Calculations on a surface Ga atom (bonded to 3 O, and to C of the adsorbate; 1.1 Å below the adsorbate-free surface's top heavy atom) beside intact adsorbed C2H4 on amorphous InGaZnO4 with 6.9 OH per nm² (coverage 0.86 per nm²) with r2SCAN+rVV10 (remark: one small patch, and a learned potential made the glass; the surface is metastable, as it has a lower form; a bond of the surface opens) yield a smallest bond length d(Ga–O) of 1.83 Å, a max. Ga-O bond distance of 1.93 Å and a Ga(surface)-C(adsorbate) bond distance of 1.97 Å.